crystal	symmetry	system	measured	method	remark	result
monoclinic CoGe	-	-	-	PET-OMat-S (machine-learned potential)	-	E_f -0.2 eV atom⁻¹
In2PN	P-4m2	-	-	AM05	-	bulk modulus B 85 GPa
CoCuGe2	Pmn2_1	-	-	PET-OMat-S (machine-learned potential)	-	E_f 0.0 eV atom⁻¹
SnSSe	P3m1	point defect Sb_Se, -1.2% biaxial strain in the (0001) plane, 1/9 doping	-	PBE+D3(BJ)	-	lattice parameter a 3.710 Å; lattice parameter c 5.975 Å; average of the 3 shortest interatomic distances from the doping site 2.918 Å; change in cell volume per atom 0.318 %
VInB2O6	R-3	-	-	revPBE	-	calculated largest eigenvalue gap in the neighborhood of the Fermi level 2.035 eV; calculated energy separation between the highest filled and lowest empty states 0.368 eV
Zn2PI	-	2D form	-	PBEsol	doubtful	EA 2.8 eV
AlVSe4	P2/m	2D form, 2-layer	-	PBE+D3(BJ)	-	cleavage energy Ecl 0.5 J/m^2
LaScGe2Si2	P2	-	-	PBE	-	average nearest-neighbor distance around La (CN = 12) 3.187 Å; average nearest-neighbor distance around Sc (CN = 12) 3.173 Å
SnGeO4	I-4m2	(100) surface, 3.9 Å film	-	AM05	-	EA 5.1 eV
Sn3STe2(10-10) surface	P-3m1	t_film = 15.0 Å	-	PBEsol	-	valence band maximum below the vacuum level 4.3 eV
MoS2	-	point defect P_S in a sheet, 1 out of 24	-	PBEsol	-	calculated largest eigenvalue gap in the neighborhood of the Fermi level 1.739 eV; calculated energy separation between the highest filled and lowest empty states 0.000 eV
TiTaNbC3	I4mm	point defect V_Ta^×, supercell of 30 atoms	-	revTPSS	-	D(E) averaged from about 0.4 eV below to about 0.4 eV above EF 0.265 states/eV per atom
FeCo4Pd	Cm	-	-	r²SCAN	doubtful: it includes the strain energy of another functional's geometry	energy of mixing ΔE_mix (reference states: FeCo5 and FePd5, both in space group Cm) 39.25 meV/atom
Sc2SeTe2	-	sheet	-	PBE	-	lattice parameter a 4.020 Å; thickness excluding van der Waals radii 6.685 Å
AlPO4	I-4	-	AlPO4 (phase not stated): density = 2618 kg/m³ (single crystal)	PBEsol	-	lattice parameter a 5.020 Å; lattice parameter c 7.427 Å; ρ 2.164 g/cc; average nearest-neighbor distance 1.579 Å; average nearest-neighbor distance around P (CN = 4) 1.543 Å
ordered LiTa0.5Nb0.5O3	R3	point defect Zn_Li (site 1 of 2), 1 out of 8	-	RPBE+U	doubtful	net spin magnetization integrated over the cell 0.000 μB; largest atomic spin magnetic moment 0.000 μB
Hf3SSe5	P3m1	point defect Ti_Hf (site 1 of 3), 1 out of 12	-	PBE+D3(BJ)	-	substitution energy E_sub 1.0 eV
theta-TaN(11-20) surface	-	t_film = 5.9 Å	-	PBEsol	-	γ_surf 3.4 J/m^2
InGaS3	R3c	-	-	PBE	-	lattice parameter a 6.444 Å; lattice parameter c 17.32 Å; ρ 4.492 g/cc; average nearest-neighbor distance 2.437 Å; average nearest-neighbor distance around Ga (CN = 6) 2.533 Å
PdNiGaAs(010) surface	Pmn2_1	t_film = 5.6 Å	-	LDA	-	work function 5.2 eV
rock salt SrS(001) surface	-	t_film = 9.0 Å	bulk SrS (NaCl type, Fm-3m): smallest direct gap = 4.83 eV (single crystal, 2 K, direct gap at X point)	HSE06@PBE	-	calculated minimum direct energy gap 3.607 eV
Ge2BiSb3Te8	Pm	2D form, 1L	-	rev-vdW-DF2	doubtful	EA 4.4 eV
Mg4Zn3O7(001) surface	C2/m	t_film = 13.4 Å	-	PBE	-	calculated minimum direct energy gap 2.262 eV
TiNiSi2(100) surface	Pmn2_1	t_film = 3.8 Å	-	PBE	-	γ_surf 1.4 J/m^2